Computed values

## amorphous InGaZnO4, Ga atom (bonded to 4 O; 2.83 Å from the defect) at interstitial H (charge -1; as H on metal; nearest metals Ga at 1.6 Å, Zn at 2.0 Å, Ga at 2.8 Å, In at 3.0 Å and Ga at 3.3 Å)
HSE06 on r2SCAN geometries results
remark: such values missed their lab check; a learned potential made the glass; usually not the lowest form at this charge; includes a lasting rearrangement of the glass
⁷¹Ga quadrupole coupling C_Q (eQV_zz/h): -18.0 MHz